Crystal	Method	Computed electronic band gap [eV]
B2 RuSc	PBE+rVV10L	0.00